crystal	symmetry	case	lab value	theory	remark	ionisation energy [eV]
GaSb3Se2Te4	-	2D sheet	-	PBE	doubtful	4.81
ordered PbS0.5Se0.5	R-3m, No. 166	(11-20) surface plane, 8.6 Å thick layer	-	PBE	-	4.75
ordered Mg0.5Zn0.5Cl2	C2/m, No. 12	2D sheet, layer count 2	-	HSE06@PBE	-	8.94
Li2BaGeS4	I-42m, No. 121	(100) surface plane, 16.7 Å thick layer	-	vdW-DF-cx	-	5.97
SnF2	P41212, No. 92	(001) surface plane, 15.0 Å thick layer	-	RPBE	-	5.67
Ga5AlN6	P31m	(10-10) surface, 14.4 Å film	-	r2SCAN	-	6.14
ordered ZnS0.2Se0.4Te0.4	R3m, No. 160	(11-20) surface plane, 4.1 Å thick layer	-	AM05	-	5.55
cristobalite-type GeO2	P41212, No. 92	(100) surface plane, 7.5 Å thick layer	-	PBE	-	7.28
Y2MgC2	P-6m2, No. 187	(11-20) surface plane, 7.5 Å thick layer	-	PBEsol	-	2.89
monoclinic As2Te3	-	2D sheet, 1 ML	-	r2SCAN	-	4.82
2H-SnS2	P-3m1, No. 164	2D sheet, layer count 2	SnS2 (P-3m1): ionisation energy 6.44 eV (single crystal, 300 K, slight surface contamination, possible band bending, XPS)	LDA	-	6.77
ordered In0.5Ga0.5As	C2, No. 5	(100) surface plane, 8.4 Å thick layer	-	PBEsol	-	4.96